Computed values

DFT-PBEsol predicts that NaLiMgGeO4 (space group C2/m) (2 + 2 superlattice) has a mean distance from Li to its 6 nearest neighbours of 2.256 Å and a mean distance from Na to its 6 nearest neighbours of 2.315 Å.

DFT-r2SCAN predicts that NaLiBi2Te4 (space group Pmma) (2 + 2 superlattice) (remark: doubtful: differences from other cells or methods may come from unequal k-meshes, smearings or other settings) has a mean distance from Li to its 6 nearest neighbours of 3.183 Å.